Simulation summary

When a pair made of N substituting for O and C substituting for O (N(O)–C(O)) in baddeleyite-type hafnium dioxide (charge +2, spin 1/2, on the O site with 3 Hf at a mean 2.08 Å and the O site with 3 Hf at a mean 2.08 Å, about C1 symmetry, nucleus: N with 1 C at 1.24 Å and 3 Hf at 2.25 to 2.63 Å, part of the defect, 1.24 Å from the atom with the most spin) is calculated with HSE06 hybrid DFT, the site-projected net spin of p character (PAW sphere) is 0.115 electrons.

When a pair made of a missing N atom and Al substituting for Si (V(N)–Al(Si)) in Si2N2O (disilicon dinitride oxide) in Cmc2_1, orthorhombic (charge -1, spin 1/2, about C1 symmetry, nucleus: O with 2 Si at 1.62 to 1.65 Å, 1.65 Å from the atom with the most spin) is calculated with HSE06 hybrid DFT, the site-projected net spin of p character (PAW sphere) is 0.025 electrons.

When a pair made of a missing O atom and Ge substituting for Si (V(O)–Ge(Si)) in alpha-quartz silicon dioxide (charge +1, spin 1/2, about C1 symmetry, nucleus: O with 1 Si at 1.61 Å and 1 Ge at 1.75 Å, 1.75 Å from the atom with the most spin, the highest in isotropic coupling's size of 3 such) is calculated with HSE06 hybrid DFT (remark: this charge is never the stable one), the site-projected net spin of p character (PAW sphere) is 0.066 electrons.

We ran HSE06 hybrid DFT on a pair made of O substituting for C and N substituting for C (O(C)–N(C)) in 4H-carborundum (4H polytype, charge 0, spin 1/2, on the hexagonal site of C and the quasi-cubic site of C, about Cs symmetry, nucleus: N with 3 Si at 1.78 to 1.79 Å, part of the defect, 2.73 Å from the atom with the most spin) (remark: this charge is never the stable one) and found that its site-projected net spin of p character (PAW sphere) is 0.035 electrons.

When As substituting for Al (As(Al)) in α-aluminium oxide (charge -3, spin 1/2, about C1 symmetry, nucleus: O with 3 Al at 1.77 to 1.84 Å, 2.35 Å from the atom with the most spin) is calculated with HSE06 hybrid DFT (remark: this charge is never the stable one), the site-projected net spin of p character (PAW sphere) is 0.070 electrons.

When a vacancy of Ga next to a vacancy of N in wurtzite GaN in P63mc (charge +3, spin 3/2, about Cs symmetry, nucleus: N with 4 Ga at 1.93 to 1.96 Å, 2.99 Å from the atom with the most spin, mean of 2 alike) is calculated with HSE06 hybrid DFT (remark: a state with opposed spins is lower; the ground state is unsure), the site-projected net spin of p character (PAW sphere) is 0.031 electrons.

We ran HSE06 hybrid DFT on Ga substituting for Ti (Ga(Ti)) in rutile titania (charge +1, spin 1, about Cs symmetry, nucleus: O with 3 Ti at 1.92 to 2.09 Å, 2.71 Å from the atom with the most spin, mean of 2 alike) and found that its site-projected net spin of p character (PAW sphere) is 0.056 electrons.

When C in an interstitial position (C(i)) in monoclinic zirconium oxide in P2_1/c, monoclinic (charge +3, spin 1/2, about C1 symmetry, nucleus: O with 1 C at 1.39 Å and 3 Zr at 2.26 to 2.32 Å, 1.39 Å from the atom with the most spin) is calculated with HSE06 hybrid DFT (remark: this charge is never the stable one), the site-projected net spin of p character (PAW sphere) is 0.051 electrons.

When Au on Si's site in β-Si3N4 in P63/m (charge 0, spin 1/2, about C1 symmetry, nucleus: N with 3 Si at 1.73 to 1.74 Å, 2.67 Å from the atom with the most spin) is calculated with HSE06 hybrid DFT (remark: the ground state is unsure), the site-projected net spin of p character (PAW sphere) is 0.021 electrons.

We ran HSE06 hybrid DFT on a vacancy of Al next to interstitial H in wurtzite AlN in P63mc (charge +1, spin 3/2, about Cs symmetry, nucleus: N with 4 Al at 1.89 Å, 2.88 Å from the atom with the most spin, mean of 2 alike) (remark: a state with opposed spins is lower; the ground state is unsure) and found that its site-projected net spin of p character (PAW sphere) is 0.033 electrons.

When Os on Ga's site in InGaZnO4 in P2/m (Ga and Zn ordered in rows, charge +3, spin 1, about Cs symmetry, nucleus: O with 1 Os at 1.80 Å, 1 Ga at 2.10 Å and 1 Zn at 2.19 Å, 1.8 Å from the atom with the most spin, mean of 2 alike) is calculated with HSE06 hybrid DFT, the site-projected net spin of p character (PAW sphere) is 0.110 electrons.

When Fe on Ga's site in β-Ga2O3 in C2/m (charge 0, spin 5/2, on the Ga site with 6 O at a mean 2.00 Å, about Cs symmetry, nucleus: O with 2 Ga at 1.83 to 1.95 Å and 1 Fe at 1.96 Å, 1.96 Å from the atom with the most spin, mean of 2 alike) is calculated with HSE06 hybrid DFT, the site-projected net spin of p character (PAW sphere) is 0.107 electrons.